First-principles data

With HSE06-D3(BJ)//r²SCAN+rVV10, we obtain for the reaction O-H* + HfCl4 → O-HfCl3* + HCl at a full inhibitor layer of 3-hexyne (bound by hexyne + H* → C6H11*; 2.8 per nm²) on Cu2O(100) with bridging OH at an areal density of 5.6/nm², standing in for copper's native oxide (in-plane cell area 1.43 nm²) (remark: not checked against measurements; a higher saddle may lie on the way; an unconfirmed saddle) a transition-state energy (relative to the separated reactants) of -0.46 eV, an activation barrier (from the adsorbed state) of 0.93 eV and a shift of the transition-state energy by the inhibitor (inhibited less uninhibited surface, each at its best site) of 0.46 eV.

Calculations on the reaction HfCp2Me2 → C12H15Hf* + H* (by C-H scission; HfCp2Me2 = bis(cyclopentadienyl)dimethylhafnium) at a full inhibitor layer of bis(dimethylamino)dimethylsilane (bound by SiMe2(NMe2)2 → SiC6H17N2* + ½ H2; 1.9 per nm²) on bare Ru(0001) (1.57 nm² cell) with r²SCAN+rVV10 (remark: not checked against measurements; an unconfirmed saddle; the inhibitors move aside, over an unknown barrier) yield a transition-state energy (relative to the separated reactants) of 0.68 eV, an activation barrier (from the adsorbed state) of 1.36 eV and a shift of the transition-state energy by the inhibitor (inhibited less uninhibited surface, each at its best site) of 2.06 eV.